O vacancy near the interface of SiO₂ on the polar faces of Al₀.₂₅Ga₀.₇₅N, d = 1.8 Å into a-SiO₂ from interface 2 (Al₀.₂₅Ga₀.₇₅N N face (0001̄) / SiO₂), site bonded to 1×Ga + 1×Si | DFT-r2SCAN (remark: one site in one model; the defect moves or rebonds away from this site; not converged with the cell's size; the same calculation in HSE06 missed its lab check) | transition level above valence band of Al0.25Ga0.75N (+2/0) 1.60 eV